SnGeBi2Se5(010) (No. 8), d_slab = 5.8 Å by rSCAN -> calculated Eg^dir 1.514 eV
Y3Ga2SnGe (Cm) by r²SCAN -> isotropic aggregate VS 2.723 km/s, Debye temperature from elastic constants 314.6 K